Calculated properties

[r2SCAN+rVV10] bilayer of GaSe-type In2SSe (Se-In-In-S from the bottom) on GaSe-type In2SSe (S-In-In-Se from the bottom) midway between AbbA BaaB and AbbA CbbC stacking, stacking notation starts at the bottom, capitals mark anions (remark: not checked against measurements): energy difference from the AbbA BaaB stacking = 17.68 meV per unit cell, interlayer separation measured between the facing planes of atoms = 3.286 Å